Computed values

Formula; Symmetry; Theory; Phonon cutoff frequency [cm^-1]; Zone-center wavenumber νLO of the highest longitudinal mode [cm^-1]; Mean phonon frequency [cm^-1]; θD (from mean phonon frequency) [K]; Largest gap in the vibrational density of states (VDOS) [cm^-1]; ZPVE [meV per atom]
Al2CNOSc; R-3m; DFT (r2SCAN); 837; 833; 455; 873; 0; 84.6